First-principles data

Task: estimate the r2SCAN meta-GGA result for TaHfLaO6 [P2_12_12_1, No. 19].
Answer: modulus of elasticity in shear 85 GPa and Young's modulus E 218 GPa

Task: estimate the DFT (PBEsol) result for NbBaF7 [Pa-3, No. 205].
Answer: modulus of elasticity in shear 24 GPa and Young's modulus E 60 GPa

Task: estimate the r2SCAN meta-GGA result for MgSb2S4 [Pnma, No. 62].
Answer: modulus of elasticity in shear 20 GPa and Young's modulus E 48 GPa

Q: What does r2SCAN+rVV10 give for Ba6Sb2Te3 [R-3c, No. 167]?
A: The modulus of elasticity in shear is 12 GPa and the Young's modulus E is 31 GPa.

Task: estimate the r2SCAN+U result for MnSn(BO3)2 [R-3].
Answer: modulus of elasticity in shear 73 GPa and Young's modulus E 189 GPa

Task: estimate the r2SCAN+rVV10 result for Co6Hf9Sb10 [P-4, No. 81].
Answer: modulus of elasticity in shear 63 GPa and Young's modulus E 160 GPa

Task: estimate the r2SCAN meta-GGA result for SnAl2In6ZnN10 [P1, No. 1].
Answer: modulus of elasticity in shear 69 GPa and Young's modulus E 181 GPa

Task: estimate the r2SCAN+rVV10 result for Sn2CaSb2 [R-3m, No. 166].
Answer: modulus of elasticity in shear 29.8 GPa and Young's modulus E 72.5 GPa

Q: What does r2SCAN meta-GGA give for scheelite lutetium vanadate?
A: The modulus of elasticity in shear is 67 GPa and the Young's modulus E is 177 GPa.

Q: What does r2SCAN+rVV10 give for ordered Mg0.5Hg0.5In2Se4 [R3m, No. 160]?
A: The modulus of elasticity in shear is 19 GPa and the Young's modulus E is 52 GPa.

Task: estimate the r2SCAN meta-GGA result for Nb5P4 [I4/m, No. 87].
Answer: modulus of elasticity in shear 71 GPa and Young's modulus E 179 GPa

Q: What does r2SCAN meta-GGA give for Hf3TaSn2B6 [P3m1]?
A: The modulus of elasticity in shear is 129 GPa and the Young's modulus E is 310 GPa.